compound, space group, theory, smallest principal plasma frequency ħω_p [eV], median-to-maximum ratio of the plasma frequencies along the three principal axes, solar absorptance αs (flat surface) [%], daylight transmittance at a film thickness of 10 nm [%], −ε1/ε2 at 800 nm, R at 800 nm [%]
Li12Ca2La2Te3 (lithium calcium lanthanum telluride), R-3m, DFT-r2SCAN, 0.96, 1, 27, 76, 4.50, 89